DFT results

PBEsol ΔSCF on r²SCAN+rVV10 geometries gives a surface Al atom (bonded to 5 O, and to S of the adsorbate; 2.0 Å below the adsorbate-free surface's top heavy atom) beside intact adsorbed EtSH on am-Al₂O₃ with a surface OH concentration of 7.2 per nm² (θ = 0.90 nm⁻²) (remark: its lab check passed, but had no case like this; one small patch, and a learned potential made the glass; the surface is metastable, as it has a lower form) an Al 2p3/2 chemical shift referenced to the substrate's own Al 2p3/2 line of 0.60 eV.